DFT results

Calculations on Ru on Hf's site in monoclinic HfO2 in P21/c (net spin 1 μB at charge -1 and 0 μB at charge -2) with r²SCAN (remark: the host also self-traps holes; such energies were too low in their lab check) yield an Eem^vert (h⁺ capture, initial q = -2) of 2.51 eV and a vertical excitation energy from the VBM to the defect level, initial charge state -1 of 4.26 eV. With HISS, we obtain for a defect pair of a Ga vacancy defect and Sn incorporated on the Ga sublattice in wurtzite GaN (net spin moment: 1 μB for charge -1, 0 μB for charge -2) (remark: such values missed their lab check) an Eem^vert (e⁻ capture, initial q = -1) of 0.96 eV, a vertical optical ionization energy, electron to the conduction band, initial charge state -2 of 2.41 eV, an Eem^vert (h⁺ capture, initial q = -2) of 1.65 eV and a vertical excitation energy from the VBM to the defect level, initial charge state -1 of 3.10 eV. With HISS, we obtain for F incorporated on the C sublattice in 4H-SiC (cubic-like C lattice site (k), N↑ − N↓ = 0 at charge +3 and 1 at charge +2 (moments in μB), local-minimum but not lowest-energy structure at charge +3) (remark: one charge is never the lowest (negative U); such values missed their lab check) an Eem^vert (e⁻ capture, initial q = +3) of 1.67 eV, a vertical optical ionization energy, electron to the conduction band, initial charge state +2 of 2.94 eV, an Eem^vert (h⁺ capture, initial q = +2) of 0.74 eV and a vertical excitation energy from the VBM to the defect level, initial charge state +3 of 2.01 eV. Calculations on Re incorporated on the Zr sublattice in monoclinic ZrO2 (total magnetic moment 2 μB for q = -1 and 1 μB for q = -2, metastable configuration at q = -2) with DD-r2SCAN (remark: one charge is never the lowest (negative U); a lower electronic state was found; the host also self-traps holes; such values missed their lab check) yield an Eem^vert (h⁺ capture, initial q = -2) of 4.10 eV. Calculations on a defect pair of an O vacancy defect and As incorporated on the Si sublattice in α-quartz SiO2 (total magnetic moment 1 μB for q = +2 and 0 μB for q = +1, metastable configuration at q = +1) with HSE (remark: it has rearranged away from the named sites; an unsure charge correction; such energies were too low in their lab check) yield an Eem^vert (e⁻ capture, initial q = +2) of 5.42 eV and a vertical excitation energy from the VBM to the defect level, initial charge state +2 of 2.40 eV. Calculations on Ga on C's site in C in Fd-3m (net spin 1 μB at charge 0 and 0 μB at charge -1) with HISS (remark: such values missed their lab check) yield an Eem^vert (e⁻ capture, initial q = 0) of 4.51 eV, a vertical optical ionization energy, electron to the conduction band, initial charge state -1 of 5.08 eV, an Eem^vert (h⁺ capture, initial q = -1) of 0.93 eV and a vertical excitation energy from the VBM to the defect level, initial charge state 0 of 1.51 eV. Calculations on Hg incorporated on the Ga sublattice in monoclinic ZnGaInO4 in P2/m (ordered cations, spin moment of 1 μB in the 0 charge state and 0 μB in the -1 charge state) with DD-r2SCAN (remark: such values missed their lab check) yield an Eem^vert (e⁻ capture, initial q = 0) of 1.55 eV, a vertical optical ionization energy, electron to the conduction band, initial charge state -1 of 3.24 eV, an Eem^vert (h⁺ capture, initial q = -1) of 0.84 eV and a vertical excitation energy from the VBM to the defect level, initial charge state 0 of 2.53 eV. Calculations on Te incorporated on the O sublattice in monoclinic Ga2O3 (oxygen site having 3 gallium neighbours, mean distance 1.91 Å, excess of spin-up over spin-down worth 0 μB at charge +6 and 1 μB at charge +5, charge +6 relaxed to a metastable form) with HISS (remark: it has rearranged away from the named sites; the same atoms are lower as another defect; one charge is never the lowest (negative U); an unsure charge correction; the host also self-traps holes; such values missed their lab check) yield an Eem^vert (h⁺ capture, initial q = +5) of 0.08 eV and a vertical excitation energy from the VBM to the defect level, initial charge state +6 of 4.09 eV. Calculations on Bi incorporated on the In sublattice in bixbyite In2O3 in Ia-3 (on In bonded to 6 O at 2.19 Å on average, magnetization 1 μB per cell at charge +1 and 0 μB per cell at charge 0) with HISS (remark: such values missed their lab check) yield an Eem^vert (e⁻ capture, initial q = +1) of 0.47 eV and a vertical optical ionization energy, electron to the conduction band, initial charge state 0 of 2.30 eV. Calculations on a defect pair of an Al vacancy defect and Be incorporated on the Al sublattice in 2H-AlN (net spin moment: 0 μB for charge 0, 1 μB for charge -1) with HISS (remark: the spin is unsure; may be a broken-symmetry spin state; such values missed their lab check) yield an Eem^vert (e⁻ capture, initial q = 0) of 3.73 eV, a vertical optical ionization energy, electron to the conduction band, initial charge state -1 of 5.38 eV, an Eem^vert (h⁺ capture, initial q = -1) of 1.23 eV and a vertical excitation energy from the VBM to the defect level, initial charge state 0 of 2.88 eV. With r²SCAN, we obtain for Rh on Al's site in alpha-Al2O3 in R-3c (net spin 1 μB at charge +1 and 0 μB at charge 0) (remark: such energies were too low in their lab check) an Eem^vert (e⁻ capture, initial q = +1) of 5.15 eV, a vertical optical ionization energy, electron to the conduction band, initial charge state 0 of 6.91 eV, an Eem^vert (h⁺ capture, initial q = 0) of 0.24 eV and a vertical excitation energy from the VBM to the defect level, initial charge state +1 of 2.00 eV. Calculations on Tc incorporated on the Ga sublattice in zinc-blende GaP in F-43m (net spin moment: 0 μB for charge 0, 1 μB for charge -1) with HISS (remark: such values missed their lab check) yield an Eem^vert (e⁻ capture, initial q = 0) of 0.46 eV, a vertical optical ionization energy, electron to the conduction band, initial charge state -1 of 0.85 eV, an Eem^vert (h⁺ capture, initial q = -1) of 1.69 eV and a vertical excitation energy from the VBM to the defect level, initial charge state 0 of 2.08 eV. Calculations on the Ta interstitial in c-Si (net spin moment: 3 μB for charge +2, 2 μB for charge +1) with r²SCAN (remark: the spin is unsure; such energies were too low in their lab check) yield an Eem^vert (e⁻ capture, initial q = +2) of 0.67 eV and a vertical excitation energy from the VBM to the defect level, initial charge state +2 of 0.10 eV. Calculations on Co on Hf's site in HfZrO4 in Pc (net spin 5 μB at charge 0 and 4 μB at charge -1) with DD-r2SCAN (remark: the same atoms are lower as another defect; such values missed their lab check) yield an Eem^vert (e⁻ capture, initial q = 0) of 3.66 eV and a vertical optical ionization energy, electron to the conduction band, initial charge state -1 of 6.03 eV. With HSE, we obtain for P on O's site in MgO in Fm-3m (net spin 0 μB at charge +5 and 1 μB at charge +4) (remark: it has rearranged away from the named sites; one charge is never the lowest (negative U); an unsure charge correction; such energies were too low in their lab check) an Eem^vert (e⁻ capture, initial q = +5) of 2.36 eV and a vertical excitation energy from the VBM to the defect level, initial charge state +5 of 4.18 eV. Calculations on an oxygen divacancy in wurtzite ZnO (net spin moment: 1 μB for charge +1, 0 μB for charge 0) with HISS (remark: one charge is never the lowest (negative U); the pair isn't bound at some charges; such values missed their lab check) yield an Eem^vert (e⁻ capture, initial q = +1) of 0.10 eV, a vertical optical ionization energy, electron to the conduction band, initial charge state 0 of 2.28 eV, an Eem^vert (h⁺ capture, initial q = 0) of 1.18 eV and a vertical excitation energy from the VBM to the defect level, initial charge state +1 of 3.36 eV. Calculations on C incorporated on the N sublattice in β-Si3N4 (nitrogen site having 3 silicon neighbours, mean distance 1.73 Å, excess of spin-up over spin-down worth 1 μB at charge 0 and 0 μB at charge -1, charge -1 relaxed to a metastable form) with r²SCAN (remark: such energies were too low in their lab check) yield an Eem^vert (e⁻ capture, initial q = 0) of 2.23 eV, a vertical optical ionization energy, electron to the conduction band, initial charge state -1 of 3.85 eV, an Eem^vert (h⁺ capture, initial q = -1) of 1.14 eV and a vertical excitation energy from the VBM to the defect level, initial charge state 0 of 2.76 eV.